Crystal	Symmetry	System	Functional	Result
tau-Al₂Co₂₁B₆	-	dilute Mn impurity	r²SCAN	heat of solution of Mn -0.59 eV; heat of solution of Mn at saturation -0.03 eV; change of volume by one atom of Mn 2.9 Å³
iron cobalt germanide (Fe₃Co₄Ge₂)	P3̄m1, no. 164	dilute Mn impurity	r²SCAN	heat of solution of Mn -0.48 eV; heat of solution of Mn at saturation 0.01 eV; change of volume by one atom of Mn 1.0 Å³
gallium titanium nitride (Ga₂Ti₅N₃)	R3̄m, no. 166	dilute Mn impurity	r²SCAN	heat of solution of Mn 0.35 eV; heat of solution of Mn at saturation 0.35 eV; change of volume by one atom of Mn 0.7 Å³
zirconium silicide (Zr₃Si)	P4₂/n, no. 86	dilute Mn impurity	r²SCAN	heat of solution of Mn 0.44 eV; heat of solution of Mn at saturation 0.70 eV; change of volume by one atom of Mn 3.0 Å³; binding energy of Mn with a vacancy 0.17 eV
yttrium zirconium nitride (YZr₅N₄)	C2/m, no. 12	dilute Mn impurity	r²SCAN	heat of solution of Mn 1.50 eV; heat of solution of Mn at saturation 1.64 eV; change of volume by one atom of Mn -4.3 Å³
YHf3N4	P63/mmc	dilute Mn solute	r²SCAN	heat of solution of Mn 0.37 eV; heat of solution of Mn at saturation 0.37 eV; change of volume by one atom of Mn -0.6 Å³
titanium niobium carbide (TiNbC₂)	R3̄m, no. 166	dilute Mn impurity	r²SCAN	heat of solution of Mn 0.98 eV; heat of solution of Mn at saturation 1.09 eV; change of volume by one atom of Mn -3.9 Å³
hafnium zirconium nitride (HfZr₂N₃)	P3̄m1, no. 164	dilute Mn impurity	r²SCAN	heat of solution of Mn -0.45 eV; heat of solution of Mn at saturation -0.27 eV; change of volume by one atom of Mn -1.1 Å³